Simulation summary

At the r²SCAN+rVV10 level, Ba13B66 in P4/mmm shows a ⟨γ⟩_Wulff of 0.83 J/m², a Wulff area ratio A_{hkl}/A_total for the dominant form of 75 %, a flatness of the Wulff polyhedron of 5.56, an elongation of the crystal's equilibrium form of 1, a sphericity (Wulff construction) of 0.58 and a formation energy at a particle size of 5 nm of -0.357 eV/atom.